First-principles data

compound, space group, method, total-energy difference E − E(ordered I-4m2) [meV atom⁻¹]
orthorhombic indium gallium arsenide InGa2As3, C2221, MACE-MPA-0+D3(BJ) (machine-learned potential), -1.914